Calculations on AlP (F-43m) with Be on 3.12% of the Al sites (7.6×10²⁰ cm⁻³) (periodic array of neutral dopants, at the undoped r2SCAN lattice, no spin-orbit coupling) with HSE06 on r2SCAN geometries (remark: this method missed its lab check) yield a theoretical doping-induced band gap change between the host-like band edges of -0.040 eV.
Calculations on Zn2SnO4 (P4122) with In on 12.5% of the Zn sites (3.1×10²¹ cm⁻³) (periodic array of neutral dopants, site beside 4 O, at the undoped r2SCAN lattice, site symmetry 2, no spin-orbit coupling) with TASK on r2SCAN geometries (remark: the same calculation in HSE06 missed its lab check; another form is close in energy, and other methods may prefer it) yield a theoretical doping-induced band gap change between the host-like band edges of -0.383 eV.